First-principles data

Q: What does r²SCAN give for CoPd4Pt5 (P4/mmm)?
A: The interband ε2 (3 eV) is 12 and the interband ε2 (5 eV) is 4.6.